Simulation summary

HCrO₂ in Pc, No. 7, Mn_Cr center, 1 out of 12 | r2SCAN (remark: doubtful) | calculated largest Eg near the Fermi energy: 0.933 eV; vs experimental value: HCrO2 (phase not stated): optical gap = 3.0 eV (n-type inner layer of passive film on Cr, pH 8.5 buffer, photocurrent spectroscopy)
ZrS2 in C2/m | r2SCAN-L | calculated largest Eg near the Fermi energy: 1.206 eV | calculated electronic gap between occupied and empty levels: 1.206 eV; vs experimental value: ZrS2 (P-3m1): band gap = 1.7 eV
Cs₂ZnP₂Se₆ in P1̄, No. 2, I_Se center (site 1 of 6), 1 out of 24 | N12 | calculated largest Eg near the Fermi energy: 1.154 eV | calculated electronic gap between occupied and empty levels: 0.190 eV
barium hafnium sulfide (BaHfS₃) in R3̄c, No. 167 | HISS | calculated largest Eg near the Fermi energy: 2.394 eV | calculated electronic gap between occupied and empty levels: 2.394 eV
ilmenite-type ZnGeO3 in R-3, As substituting for Zn, 1 in 8 | HSE06 | calculated largest Eg near the Fermi energy: 3.069 eV | calculated electronic gap between occupied and empty levels: 0.000 eV
chalcopyrite copper gallium sulfide, Hf_Cu center, 1 out of 8 | DD-RSH-CAM (remark: doubtful: the moment doesn't fit the electron count, so bands are partly filled on this k-mesh) | calculated largest Eg near the Fermi energy: 1.872 eV | calculated electronic gap between occupied and empty levels: 0.000 eV | total spin moment per cell: 0.750 μB | maximum local spin moment: 0.472 μB; vs experimental value: undoped CuGaS2 (chalcopyrite, I-42d): band gap = 2.43 eV (direct)
Mg₂GaHg₅Te₈ in I4̄2m, No. 121, widely separated impurity pair | HSE06 | calculated largest Eg near the Fermi energy: 0.398 eV
zinc telluride (ZnTe) in P6₄22, No. 181, Zr_Zn center, 1 out of 12 | DD-PBE0 (remark: doubtful: the moment doesn't fit the electron count, so bands are partly filled on this k-mesh) | calculated largest Eg near the Fermi energy: 0.480 eV | calculated electronic gap between occupied and empty levels: 0.000 eV | total spin moment per cell: 1.5 μB | maximum local spin moment: 0.839 μB; vs experimental value: undoped ZnTe (sphalerite, F-43m): band gap = 2.25 eV (at Γ)